the reaction CH3NCHO* + O* → CH3NCO* + OH* on Cu(111) was studied in RPBE//rev-vdW-DF2, where its ΔE‡ from the separately adsorbed reactants equals 1.83 eV.
Al(CH3)2_ads + MoO2Br2_ads → Al(CH3)2Br_ads + MoO2Br_ads over Mo(110) was studied in optB88-vdW//rev-vdW-DF2 (remark: the same calculation in rev-vdW-DF2 missed its lab check; only an estimate, as no saddle converged; a reactant or product has no intact minimum), where its ΔE‡ from the separately adsorbed reactants equals 0.30 eV.
Within optB88-vdW//rev-vdW-DF2, the step in which adsorbed CH3CH2C(O)CHCCHC and adsorbed O react to give adsorbed CH3CH2C(O)CHCCC and adsorbed OH on Ir(211) (remark: the same calculation in rev-vdW-DF2 missed its lab check) is found to have a ΔE‡ from the separately adsorbed reactants of 2.15 eV.
the reaction Al(CH3CH(CH2)CH3)3* + TiCpCl3* → Al(CH3CH(CH2)CH3)3Cl* + TiCpCl2* on Al-terminated γ-TiAl(110) was studied in rev-vdW-DF2 (remark: this method missed its lab check; the program warned about an electronic state; a lower minimum lies just before the saddle; only an estimate, as no saddle converged), where its ΔE‡ from the separately adsorbed reactants equals 0.31 eV.
the step in which adsorbed CH3OH and adsorbed F react to give adsorbed CH3O and adsorbed HF on Ru(0001) was studied in RPBE//rev-vdW-DF2 (remark: a lower minimum lies just before the saddle), where its ΔE‡ from the separately adsorbed reactants equals 0.23 eV.
the step in which adsorbed CoCl2 and adsorbed Si react to give adsorbed CoCl and adsorbed SiCl on Co(0001) was studied in r2SCAN+rVV10//rev-vdW-DF2 (remark: the same calculation in rev-vdW-DF2 missed its lab check; the saddle is only one stage's, and another may be higher; DFT didn't follow the whole path), where its ΔE‡ from the separately adsorbed reactants equals 0.09 eV.
the reaction Al(CH3CH(CH2)CH3)3* + TiF4* → Al(CH3CH(CH2)CH3)3F* + TiF3* on Al-terminated Al3Ti(110) was studied in r2SCAN+rVV10//rev-vdW-DF2 (remark: the same calculation in rev-vdW-DF2 missed its lab check; may include the slab's own magnetism; the saddle is only one stage's, and another may be higher; DFT didn't follow the whole path), where its ΔE‡ from the separately adsorbed reactants equals 1.48 eV.
the surface reaction RuF2_ads + H_ads → RuF_ads + HF_ads on Ru/Si-terminated CsCl-structure RuSi(110) was studied in r2SCAN+rVV10//rev-vdW-DF2 (remark: the same calculation in rev-vdW-DF2 missed its lab check), where its ΔE‡ from the separately adsorbed reactants equals 0.94 eV.
the reaction MoI4* + Si* → MoI3* + SiI* on Si-terminated hexagonal MoSi2(10-11) was studied in optB88-vdW//rev-vdW-DF2 (remark: the same calculation in rev-vdW-DF2 missed its lab check; the surface itself rearranges; a lower path, on which other bonds change too, may exist), where its ΔE‡ from the separately adsorbed reactants equals 0.70 eV.
Within rev-vdW-DF2, the reaction Ti(CH3CH(CH3)O)4* + H* → Ti(CH3CH(CH3)O)3* + CH3CH(CH3)OH* on N/Ti-terminated TiN(100) (remark: this method missed its lab check; the saddle is only one stage's, and another may be higher; DFT didn't follow the whole path) is found to have a ΔE‡ from the separately adsorbed reactants of 1.64 eV.
the step in which adsorbed CH3CH and adsorbed O react to give adsorbed CH2CH and adsorbed OH on Rh(111) was studied in RPBE//rev-vdW-DF2, where its ΔE‡ from the separately adsorbed reactants equals 1.52 eV.
Within optB88-vdW//rev-vdW-DF2, the ε-TaN(10-11) surface reaction TaNBr2(ad) + H(ad) → TaNBr(ad) + HBr(ad) (N termination) (remark: the same calculation in rev-vdW-DF2 missed its lab check; only an estimate, as no saddle converged; the top lies below the separated reactants or products) is found to have a ΔE‡ from the separately adsorbed reactants of 2.42 eV.
the reaction 2 NH* → NH2* + N* on Hf/N-terminated HfN(100) was studied in r2SCAN+rVV10//rev-vdW-DF2 (remark: the same calculation in rev-vdW-DF2 missed its lab check; the program warned about an electronic state; a lower minimum lies just before the saddle), where its ΔE‡ from the separately adsorbed reactants equals 0.76 eV.
the reaction H2O* + I* → HI* + OH* on Al/Ir-terminated IrAl(110) was studied in rev-vdW-DF2 (remark: this method missed its lab check; the saddle is mainly another motion than the bond's breaking), where its ΔE‡ from the separately adsorbed reactants equals 1.30 eV.
Al(N(CH3)2)_ads + H_ads → Al_ads + HN(CH3)2_ads on a NiAl(110) slab with a mixed Al/Ni top layer was studied in r2SCAN+rVV10//rev-vdW-DF2 (remark: the same calculation in rev-vdW-DF2 missed its lab check; the saddle is only one stage's, and another may be higher; DFT didn't follow the whole path), where its ΔE‡ from the separately adsorbed reactants equals 1.53 eV.
NH3_ad + Cl_ad → NH2_ad + HCl_ad on TiSi(210) (Si-terminated, b < c < a) was studied in optB88-vdW//rev-vdW-DF2 (remark: the same calculation in rev-vdW-DF2 missed its lab check; a lower minimum lies just before the saddle), where its ΔE‡ from the separately adsorbed reactants equals 1.76 eV.
the reaction CoCp(CO)2* + H* → Co(CO)2* + CpH* on Al/Co-terminated CoAl(110) was studied in RPBE//rev-vdW-DF2 (remark: the program warned about an electronic state; only an estimate, as no saddle converged), where its ΔE‡ from the separately adsorbed reactants equals 1.43 eV.
the reaction HCl* + O* → OH* + Cl* on Si-terminated MnP-type RhSi(011) (axes b < a < c) was studied in optB88-vdW//rev-vdW-DF2 (remark: the same calculation in rev-vdW-DF2 missed its lab check), where its ΔE‡ from the separately adsorbed reactants equals 0.05 eV.
the Langmuir–Hinshelwood reaction between Al(N(CH3)2)3* and ScBr3* yielding Al(N(CH3)2)3Br* and ScBr2* on the Al/Sc-terminated Al3Sc(111) slab was studied in optB88-vdW//rev-vdW-DF2 (remark: the same calculation in rev-vdW-DF2 missed its lab check), where its ΔE‡ from the separately adsorbed reactants equals 1.20 eV.
the reaction SiBr* + H* → HBr* + Si* on Si/Ti-terminated C54-TiSi2(131) (axes a < b < c) was studied in RPBE//rev-vdW-DF2 (remark: a lower minimum lies just before the saddle; the saddle is mainly another motion than the bond's breaking; the top lies below the separated reactants or products), where its ΔE‡ from the separately adsorbed reactants equals 0.22 eV.
the step in which adsorbed CCH2CH2CH(O)CHC and adsorbed O react to give adsorbed CCHCH2CH(O)CHC and adsorbed OH on W(110) was studied in RPBE//rev-vdW-DF2, where its ΔE‡ from the separately adsorbed reactants equals 1.52 eV.
NH3* + Cl* → NH2* + HCl* on Si-terminated NiSi2(111) was studied in optB88-vdW//rev-vdW-DF2 (remark: the same calculation in rev-vdW-DF2 missed its lab check; a lower minimum lies just before the saddle; the top lies below the separated reactants or products), where its ΔE‡ from the separately adsorbed reactants equals 1.03 eV.
the reaction NH2* + O* → NH* + OH* on Ni/Si-terminated NiSi(010) (axes b < a < c) was studied in r2SCAN+rVV10//rev-vdW-DF2 (remark: the same calculation in rev-vdW-DF2 missed its lab check), where its ΔE‡ from the separately adsorbed reactants equals 1.13 eV.
Within RPBE//rev-vdW-DF2, the surface reaction MoO(NH2)Cl(ads) + H(ads) → MoO(NH2)(ads) + HCl(ads) on Mo/N-terminated β-Mo2N(001) (remark: only an estimate, as no saddle converged) is found to have a ΔE‡ from the separately adsorbed reactants of 3.30 eV.